* monoclinic HfO2 (P21/c), Sn on Hf's site next to Zr on Hf's site, charge -1, spin 1/2, about C1 symmetry, nucleus: O with 2 Hf at 2.01 to 2.10 Å and 1 Sn at 2.07 Å, 2.07 Å from the atom with the most spin: DFT-HSE06 (remark: this charge is never the stable one) ¹⁷O principal hyperfine coupling constant (smallest in magnitude) -54.4 MHz, principal component of A(¹⁷O) with the second-largest magnitude -54.5 MHz, largest-magnitude principal value of the ¹⁷O hyperfine tensor -83.0 MHz, core-polarization contribution to the ¹⁷O isotropic hyperfine coupling constant 6.92 MHz